Calculated properties

Compound, Symmetry, Theory, Result
orthorhombic ZrNbMo, Imma, r2SCAN, nearest neighbours (Mo–Mo) 2.68 Å; nearest neighbours (Nb–Mo) 2.73 Å; nearest neighbours (Zr–Nb) 3.17 Å
tetragonal Hf5Ru3, P4/mmm, r2SCAN, nearest neighbours (Hf–Ru) 2.80 Å
NiRh5Al4, P4/mmm, r2SCAN, nearest neighbours (Rh–Al) 2.53 Å; nearest neighbours (Ni–Rh) 2.56 Å
C14H8N2S2, P21/c, r2SCAN+rVV10, nearest neighbours (C–H) 1.08 Å; nearest neighbours (C–N) 1.30 Å; nearest neighbours (C–C) 1.38 Å; nearest neighbours (C–S) 1.73 Å
tetragonal BaCa2MgPd, P4/mmm, r2SCAN, nearest neighbours (Mg–Pd) 2.72 Å; nearest neighbours (Ca–Pd) 2.81 Å; nearest neighbours (Ba–Ca) 3.92 Å
hexagonal hafnium(IV) sulfide, P63/mmc, r2SCAN+rVV10, nearest neighbours (Hf–S) 2.54 Å
triclinic Ba8Sr2In, P-1, r2SCAN, nearest neighbours (Ba–In) 3.56 Å; nearest neighbours (Ba–Ba) 3.92 Å; nearest neighbours (Ba–Sr) 4.27 Å
Mg6Pt5, Cmmm, r2SCAN, nearest neighbours (Mg–Pt) 2.70 Å
rhombohedral Sr2AgO2F, R-3m, r2SCAN, nearest neighbours (Ag–O) 2.04 Å; nearest neighbours (Sr–O) 2.36 Å; nearest neighbours (Sr–F) 2.77 Å
orthorhombic Sr5P9, Fdd2, r2SCAN, nearest neighbours (P–P) 2.18 Å; nearest neighbours (Sr–P) 3.02 Å
cubic Y4Rh7P6, Im-3m, r2SCAN, nearest neighbours (Rh–P) 2.49 Å; nearest neighbours (Y–Rh) 2.89 Å
triclinic C11H19NO6, P-1, r2SCAN+rVV10, nearest neighbours (H–O) 1.01 Å; nearest neighbours (H–N) 1.03 Å; nearest neighbours (C–H) 1.09 Å; nearest neighbours (C–O) 1.22 Å
triclinic La2Cu2O5, P-1, r2SCAN, nearest neighbours (Cu–O) 1.87 Å; nearest neighbours (La–O) 2.38 Å
MgAu6Zn6, P6/mmm, r2SCAN, nearest neighbours (Zn–Zn) 2.62 Å; nearest neighbours (Au–Zn) 2.67 Å; nearest neighbours (Mg–Au) 2.95 Å
monoclinic Sr2Mg3Rh2, C2/m, r2SCAN, nearest neighbours (Mg–Rh) 2.70 Å; nearest neighbours (Sr–Rh) 3.11 Å
LaNiGa11, C2/m, r2SCAN, nearest neighbours (Ga–Ga) 2.57 Å; nearest neighbours (Ni–Ga) 2.57 Å; nearest neighbours (La–Ga) 3.29 Å
monoclinic RuOF, P21/c, r2SCAN, nearest neighbours (Ru–O) 1.91 Å; nearest neighbours (Ru–F) 2.11 Å
hexagonal NbMoRh6, P-6m2, r2SCAN, nearest neighbours (Rh–Rh) 2.69 Å; nearest neighbours (Mo–Rh) 2.70 Å; nearest neighbours (Nb–Rh) 2.71 Å
rhombohedral K4CdAsP, R3m, r2SCAN+rVV10, nearest neighbours (Cd–P) 2.39 Å; nearest neighbours (Cd–As) 2.48 Å; nearest neighbours (K–P) 3.22 Å; nearest neighbours (K–As) 3.28 Å
orthorhombic TmNiGe3, Cmmm, r2SCAN, nearest neighbours (Ni–Ge) 2.26 Å; nearest neighbours (Tm–Ge) 3.04 Å
orthorhombic Y2NiSb, Amm2, r2SCAN, nearest neighbours (Ni–Sb) 2.72 Å; nearest neighbours (Y–Ni) 2.87 Å
cubic TaFeRuAl, F-43m, r2SCAN, nearest neighbours (Fe–Al) 2.61 Å; nearest neighbours (Ta–Fe) 2.61 Å; nearest neighbours (Ta–Ru) 2.61 Å
orthorhombic TaNiSi, Pnma, r2SCAN, nearest neighbours (Ni–Si) 2.28 Å; nearest neighbours (Ta–Si) 2.62 Å
rhombohedral YScSe2, R3m, r2SCAN, nearest neighbours (Sc–Se) 2.72 Å; nearest neighbours (Y–Se) 2.80 Å
Ti3PtC, Imma, r2SCAN, nearest neighbours (Ti–C) 2.11 Å; nearest neighbours (Ti–Pt) 2.51 Å
orthorhombic La11Mg9Pd4, Cmmm, r2SCAN, nearest neighbours (La–Pd) 3.01 Å; nearest neighbours (Mg–Mg) 3.18 Å; nearest neighbours (Mg–Pd) 3.18 Å; nearest neighbours (La–Mg) 3.38 Å
hexagonal BaRh2, P63/mmc, r2SCAN, nearest neighbours (Rh–Rh) 2.72 Å; nearest neighbours (Ba–Rh) 3.25 Å
orthorhombic SrPdZn2Ge, Imm2, r2SCAN, nearest neighbours (Pd–Ge) 2.52 Å; nearest neighbours (Zn–Ge) 2.53 Å; nearest neighbours (Zn–Zn) 2.56 Å; nearest neighbours (Sr–Pd) 3.28 Å
La2Fe2Al2C, C2/m, r2SCAN, nearest neighbours (Fe–C) 1.81 Å; nearest neighbours (Fe–Al) 2.47 Å; nearest neighbours (La–C) 2.78 Å
C8H17NO2, P21, r2SCAN+rVV10, nearest neighbours (H–N) 1.04 Å; nearest neighbours (C–H) 1.09 Å; nearest neighbours (C–O) 1.25 Å
triclinic AgSBr3, P-1, r2SCAN+rVV10, nearest neighbours (S–S) 2.01 Å; nearest neighbours (S–Br) 2.25 Å; nearest neighbours (Ag–Br) 2.59 Å
cubic ordered Rb0.75K0.25Br, Pm-3m, r2SCAN+rVV10, nearest neighbours (K–Br) 3.39 Å; nearest neighbours (Rb–Br) 3.39 Å